Calculated properties

Compound, Space group, Theory, Remark, ΔE_f [eV per atom]
MgNbCu4, F-43m, SCAN, -, 0.0
Zr3N, #182, r2SCAN, -, -1.1
CoNi3Pd2, #156, LDA, doubtful: it includes the strain energy of another functional's geometry, 0.1
Ta4VN5, #187, PBEsol, -, -1.3
Ga4P2AsSb, #111, LDA, -, -0.3
RbCdP, P-6m2, rSCAN, -, -0.4
CsRhTe2, R-3m, PBEsol, -, -0.6
In7P3As4, R3m, GAM, doubtful: it includes the strain energy of another functional's geometry, -0.1
TiPd5Si4, P4/mmm, MACE-MPA-0 (machine-learned potential), -, -0.4
SrCaAlTaO6, #216, LDA, -, -3.6
Y2AgSn, Fm-3m, PET-OMat-S (machine-learned potential), -, -0.6
La2GaAl2Ge, P-6m2, PBEsol, -, -0.7
Be5NbO6, #12, HSE06, -, -1.9
MnRh2Al3, #123, AM05, -, -0.8
LaSi2Al2, #139, PBEsol, -, -0.4
In3Si2Bi2, #12, LDA, -, 0.2
Pd3Ni3Ge2Si, #189, HSE06, doubtful: it includes the strain energy of another functional's geometry, -0.6
NaAuSnSe2, P2/c, OFR2, -, -0.5
half-Heusler NbIrSn, -, MACE-MPA-0 (machine-learned potential), -, -0.4
GaAl5N5Sb, #156, PBEsol, -, -1.0
Cd6SeTe5, #156, HSE06, -, -0.6
VNi5, #12, PBEsol, -, -0.2
K2HgGeSe4, #121, optB88-vdW, doubtful: it includes the strain energy of another functional's geometry, -0.7
Ti3MoCN, #44, SOGGA, doubtful: it includes the strain energy of another functional's geometry, -0.9